Calculated properties

r²SCAN run on Al5CoMn (Cmcm) finished: density = 4.20 g/cm³, energy above competing phases = 13 meV/atom, cohesive energy = 4.01 eV/atom, states at Fermi level = 0.31 per eV per atom
r²SCAN+U+rVV10 run on VAl2O5 (C2/c) finished: density = 4.20 g/cm³, energy above competing phases = 37 meV/atom
LDA run on NiZrSb (Pnma) finished: density = 8.87 g/cm³, energy above competing phases = 3 meV/atom, states at Fermi level = 0.50 per eV per atom
r²SCAN run on VTiS3 (P2_1/m) finished: density = 3.69 g/cm³, energy above competing phases = 52 meV/atom, cohesive energy = 5.06 eV/atom, states at Fermi level = 0.25 per eV per atom
r²SCAN run on AlZn2Zr2 (P4/mbm) finished: density = 6.24 g/cm³, energy above competing phases = 41 meV/atom, cohesive energy = 3.99 eV/atom, states at Fermi level = 0.56 per eV per atom
r²SCAN run on alpha-CrCdO4 finished: density = 4.41 g/cm³, energy above competing phases = -109 meV/atom, cohesive energy = 4.36 eV/atom; vs experimental value: density = 4.5 g/cm³ (orthorhombic, 298 K)
r²SCAN+rVV10 run on Ca4NH5 (P-3m1) finished: density = 2.04 g/cm³, energy above competing phases = 126 meV/atom, cohesive energy = 3.22 eV/atom
r²SCAN run on Au7Ni (Fm-3m) finished: density = 17.83 g/cm³, energy above competing phases = 77 meV/atom, cohesive energy = 3.47 eV/atom, states at Fermi level = 0.33 per eV per atom
r²SCAN+rVV10 run on SnLi2F6 (P-31m) finished: density = 4.35 g/cm³, energy above competing phases = -82 meV/atom, cohesive energy = 4.37 eV/atom
r²SCAN+rVV10 run on Bi2SnGa2 (C2/m) finished: density = 8.43 g/cm³, energy above competing phases = 148 meV/atom, cohesive energy = 2.78 eV/atom, states at Fermi level = 0.45 per eV per atom
r²SCAN run on Ba3Sb2O6 (P-1) finished: density = 5.57 g/cm³, energy above competing phases = -35 meV/atom, cohesive energy = 4.97 eV/atom
r²SCAN+U run on MnSrP2O7 (P2_1/c) finished: density = 3.62 g/cm³, energy above competing phases = -7 meV/atom